Calculated properties

With r2SCAN+rVV10, we obtain for WO$_3$(001) on an Y$_2$Ti$_2$O$_7$(100) substrate a work of separation of 0.899 J/m², a shortest distance across of 2.02 Å and an interface dipole of 0.773 eV.
Calculations on a CdTe(110)/SnO$_2$(100) junction with r2SCAN+rVV10 with HSE06 band edges yield a valence offset (film less substrate) of 2.59 eV and a conduction offset (film less substrate) of 1.02 eV.
With r2SCAN+rVV10, we obtain for Na$_2$S(111) on a Na$_2$Se(111) substrate, lattice match 2 a work of separation of 0.327 J/m², a shortest distance across of 2.61 Å and an interface dipole of -0.0796 eV.
With r2SCAN+rVV10, we obtain for TaSi$_2$(10$\bar{1}$0) on a bcc W(110) substrate a work of separation of 4.39 J/m², a shortest distance across of 2.38 Å and a contact potential of -0.490 eV.
Calculations on P-3m1 Sm2O2Se(01-11) on C2/c CaGa4O7(110) with r2SCAN+rVV10 yield a work of separation of 1.51 J/m², a shortest distance across of 2.29 Å and an interface dipole of -0.197 eV.
Calculations on Zn$_2$PN$_3$(100) on a Ta$_3$N$_5$(110) substrate with r2SCAN+rVV10 yield a work of separation of 1.54 J/m², a shortest distance across of 1.98 Å and an interface dipole of -0.0256 eV.
With r2SCAN+rVV10, we obtain for SrS(100) on a GaTe(20$\bar{1}$) substrate a work of separation of 0.238 J/m², a shortest distance across of 3.51 Å and an interface dipole of -0.144 eV.
Calculations on TaB$_2$(0001) on a Pt(111) substrate, lattice match 4 with r2SCAN+rVV10 yield a work of separation of 6.12 J/m², a shortest distance across of 2.49 Å and a contact potential of -0.955 eV.
Calculations on Fe$_2$B(101) on a hexagonal Co(10$\bar{1}$0) substrate with r2SCAN+rVV10 yield a work of separation of 4.81 J/m², a shortest distance across of 2.02 Å and a contact potential of -0.598 eV.
With r2SCAN+rVV10, we obtain for NaMgF$_3$(010) on a ZnO(11$\bar{2}$0) substrate a work of separation of 1.53 J/m², a shortest distance across of 2.00 Å and an interface dipole of -0.905 eV.
With r2SCAN+rVV10, we obtain for Cmcm ZrGe2(010) on P-3m1 Nd2O3(0001) a shortest distance across of 2.05 Å and an interface dipole of 0.873 eV.
Calculations on P2/c NiWO4(010) on Fd-3m C(111) with r2SCAN+rVV10 yield a shortest distance across of 1.43 Å.
With r2SCAN+rVV10, we obtain for NbTe$_4$(111) on a rhombohedral MoS$_2$(0001) substrate a shortest distance across of 3.32 Å and an interface dipole of -0.228 eV.
With r2SCAN+rVV10, we obtain for hexagonal La(0001) on a GaPO$_4$(0001) substrate a shortest distance across of 2.32 Å and an interface dipole of -0.222 eV.
With r²SCAN, we obtain for Li$_2$ThPt$_2$ (space group R$\bar{3}$m, rhombohedral) a work of adhesion to sapphire(0001) by r2SCAN of 1.72 J/m², an energy of the interface with sapphire(0001) by r2SCAN of 0.97 J/m² and a wetting ratio with sapphire(0001) by r2SCAN of 1.07.
Calculations on Fm-3m YSe(100) on Pmn21 Cu2ZnSiS4(010) with r2SCAN+rVV10 with HSE06 band edges (remark: this method failed a lab check: a barrier's change between two metals on one substrate) yield an electron barrier of 0.453 eV and a hole barrier of 2.25 eV.
Calculations on NaH(100) on a SnO$_2$(110) substrate, lattice match 2 with r2SCAN+rVV10 yield a work of separation of 1.41 J/m², a shortest distance across of 1.86 Å and an interface dipole of -2.06 eV.
With r2SCAN+rVV10 with HSE06 band edges, we obtain for a hexagonal Si$_3$N$_4$(11$\bar{2}$0)/TiO$_2$(110) (P4$_2$/mnm) junction a valence offset (film less substrate) of -0.362 eV and a conduction offset (film less substrate) of 2.05 eV.
With r2SCAN+rVV10 with HSE06 band edges, we obtain for a cubic ZnS(110)/Bi$_2$GeO$_5$(100) junction, lattice match 2 a valence offset (film less substrate) of 1.25 eV and a conduction offset (film less substrate) of 1.12 eV.
Calculations on an Au(111)/ferroelectric orthorhombic ZrO$_2$(100) stack, lattice match 4 with r2SCAN+rVV10 with HSE06 band edges (remark: this method failed a lab check: a barrier's change between two metals on one substrate) yield an electron barrier of 1.62 eV and a hole barrier of 3.88 eV. When Au on ZrO2 is measured, the Schottky barrier for electrons is 3.5 eV (ALD film on (100) Si, internal photoemission).
Calculations on HfSiS(001) on an Au(111) substrate with r2SCAN+rVV10 yield a work of separation of 0.786 J/m², a shortest distance across of 2.58 Å and a contact potential of -0.485 eV.
Calculations on Fd-3m Si(110)/Fm-3m Tl2PtCl6(110), lattice match 2 with r2SCAN+rVV10 yield a work of separation of 1.26 J/m², a shortest distance across of 2.12 Å and an interface dipole of -0.357 eV.
With HSE06 with spin–orbit coupling, we obtain for InAs0.9375Sb0.0625/In0.5Ga0.5As0.4375Sb0.5625 on GaSb(001) an electron barrier from the first layer into the second of 0.412 eV, a hole barrier from the first layer into the second of -0.315 eV, a calculated first layer's gap of 0.208 eV and a calculated second layer's gap of 0.305 eV.
Calculations on AlF$_3$(11$\bar{2}$0) with a TiN(001) overlayer with r2SCAN+rVV10 yield a spacing of 2.07 Å.
With r2SCAN+rVV10, we obtain for Nb$_5$Se$_4$(110) on a ZrS$_3$(001) substrate (remark: this method failed a lab check: work of separation) a work of separation of 0.735 J/m².
Calculations on the junction between In$_x$Ga$_{1-x}$As (x = 0.0625) and GaAs$_{1-x}$Sb$_x$ (x = 0.0625) (substrate: GaAs(001)) with HSE06 with spin–orbit coupling yield an electron barrier from the first layer into the second of 0.0253 eV, a hole barrier from the first layer into the second of -0.0834 eV, a calculated first layer's gap of 1.19 eV and a calculated second layer's gap of 1.13 eV.
Calculations on a CaTi$_2$O$_4$(021)/Ba$_2$SnO$_4$(001) stack, lattice match 2 with r2SCAN+rVV10 with HSE06 band edges (remark: this method failed a lab check: a barrier's change between two metals on one substrate) yield an electron barrier of 1.02 eV and a hole barrier of 3.40 eV.
Calculations on Nb(100) on a NaF(100) substrate with r2SCAN+rVV10 yield a shortest distance across of 2.44 Å and an interface dipole of 3.46 eV.
With r²SCAN, we obtain for an amorphous Zr$_{0.8}$Ga$_{0.2}$O$_{1.63}$N$_{0.18}$ gate dielectric on 4H-SiC (remark: a learned potential made the glass) an insulator density of 5.24 g/cm³ and an insulator's optical permittivity of 4.67.
With r2SCAN+rVV10 with HSE06 band edges, we obtain for a CoGa(110)/LuTaO$_4$(010) stack (remark: this method failed a lab check: a barrier's change between two metals on one substrate) an electron barrier of 1.18 eV and a hole barrier of 4.53 eV.
With r2SCAN+rVV10, we obtain for TiW(100) [bcc (100)] on a MgV$_2$O$_6$(001) substrate (remark: this method failed a lab check: work of separation) a work of separation of 2.72 J/m².
With r2SCAN+rVV10, we obtain for FeAl$_6$(001) on a Cu(110) substrate, lattice match 3 a work of separation of 3.24 J/m², a shortest distance across of 2.32 Å and a contact potential of -0.0919 eV.